Computed values

compound & system & functional & remark & ΔG(TS3, Ga–O cleavage) vs. separated reactants at 25 °C [kJ mol⁻¹] \\
\hline
aqueous cleavage of the Ga-O bond of Ga(OH)2(H2O)-OSn(OH)3 (a cluster model of an oxide of In, Ga, Zn or Sn, such as IGZO or ITO) by oxalic acid & plus 3 explicit H2O, etchant conc. 1 M, route beginning with attachment of the incoming group to the metal & PBE0-D3(BJ)/SMD//B3LYP-D4 & this method missed its lab check; includes the metal's uptake of water; the metal may hold too few waters; forms with a further bridge, which can be much lower, were left out & -67.6 \\